Computed values

second transition state in the aqueous cleavage of the Ga-N bond of Ga(NH2)2(NH3)-NHGa(NH2)2(NH3) (a cluster model of GaN) by H2O2 (keeping its O-O bond), 3 further explicit waters, etchant at 1 mol/L, a path on which the metal first binds the new group; at this point: Ga-N breaks / B3LYP-D4/C-PCM / Ga-N distance (bond to the leaving group) 2.980 Å / magnitude of the imaginary frequency 109 cm-1
intermediate formed during Ga–N scission of the GaN model cluster Ga(OH)F(H2O)-NHGa(OH)2(H2O) by aqueous HF, 3 further explicit waters, etchant at 1 mol/L, a path on which the metal first binds the new group; at this point: with the bond whole and a new group other than water on the metal / B3LYP-D4/C-PCM / Ga-N distance (bond to the leaving group) 2.029 Å